First-principles data

compound & space group & method & theoretical absorption onset energy minus bandgap [eV] & energy at which direct absorption first reaches 10 per micrometre [eV] & α$_{dir}$(589 nm) [per μm] & ideal solar cell efficiency for a 0.5 μm thick absorber with direct absorption only [%] \\
\hline
MnPdCl$_{6}$ & P$\bar{3}$1m, No. 162 & r2SCAN+U+rVV10 shifted to the HSE06 gap & 0.01 & 2.76 & 6.6 & 18.3 \\
CsNpBr$_{6}$ & C2/c, No. 15 & r2SCAN+rVV10 shifted to the HSE06 gap & 0.12 & 2.46 & 1.7 & 23.6 \\
Ba$_{3}$MgGe$_{2}$ & Ibam, No. 72 & r2SCAN shifted to the HSE06 gap & 0.25 & 1.19 & 68 & 11.0 \\
Cs$_{3}$Fe$_{2}$Br$_{9}$ & P6$_{3}$/mmc, No. 194 & r2SCAN+U+rVV10 shifted to the HSE06 gap & 0.07 & 2.75 & 0.00 & 10.3 \\
Fr$_{2}$NbAt$_{6}$ & I4/mmm, No. 139 & r2SCAN+rVV10 shifted to the HSE06 gap & 0.71 & 2.06 & 22 & 15.0 \\
AlScSr$_{2}$Se$_{5}$ & No. 36 & r2SCAN+rVV10 shifted to the HSE06 gap & 0.51 & 3.53 & 0.00 & 5.3 \\
SrCuScTeSe$_{2}$ & Cmcm, No. 63 & r2SCAN+rVV10 shifted to the HSE06 gap & 0.94 & 2.39 & 1.3 & 19.6 \\
RbUSe$_{2}$F & P2$_{1}$/m, No. 11 & r2SCAN+rVV10 shifted to the HSE06 gap & 0.09 & 2.88 & 0.00 & 10.3 \\
MnPt$_{3}$Se$_{8}$ & R$\bar{3}$m, No. 166 & r2SCAN+rVV10 shifted to the HSE06 gap & 0.77 & 1.45 & 44 & 0.4 \\
PbLuCuSe$_{3}$ & Cmcm, No. 63 & r2SCAN shifted to the HSE06 gap & 0.35 & 2.71 & 0.00 & 14.7 \\
BiNiTaO6 & P42nm & r2SCAN+U shifted to the HSE06 gap & 0.15 & 3.16 & 0.00 & 7.7 \\
BaIn$_{2}$Se$_{4}$ & Fddd, No. 70 & r2SCAN+rVV10 shifted to the HSE06 gap & 0.03 & 3.34 & 0.00 & 8.7 \\